Calculated properties

According to r2SCAN, Ti4GeN2 (space group Cmcm) has a ξ0 (clean limit, r2SCAN) of 3042 nm, a London magnetic penetration depth of the defect-free crystal of 78 nm, a λep⟨(ħω)²⟩ with the r²SCAN functional of 497 meV² and a logarithmic average phonon frequency ω_log in r2SCAN of 30.8 meV.

At the r2SCAN level, SnNi2Er2 (space group P4/mbm, tetragonal) shows a ξ0 (clean limit, r2SCAN) of 3031 nm, a clean-limit London penetration depth (r2SCAN) of 55 nm, a λep⟨(ħω)²⟩ with the r²SCAN functional of 70 meV² and an electron-phonon-coupling-weighted log-average phonon energy of 11.7 meV.